Task: estimate the r2SCAN result for Li2SnF6 in P-31m.
Answer: electronic contribution to the dielectric constant 2.17, lowest zone-center optical phonon frequency 175 1/cm and maximum phonon frequency ω_max at Γ (with NAC) 630 1/cm